ordered W0.5Mo0.5Pd2 (101) surface (P4/mmm), 10.6 Å thin film by r2SCAN+SOC => specific surface energy 2.19 J/m²
Au5Ag6Zn (001) surface (Immm), 6.0 Å thin film by hybrid DFT (HSE06) (remark: doubtful: it includes the strain energy of another functional's geometry) => specific surface energy 0.90 J/m²